Calculated properties

- PbTi2O5 in Ima2, No. 46: r2SCAN meta-GGA E_form -2.76 eV atom⁻¹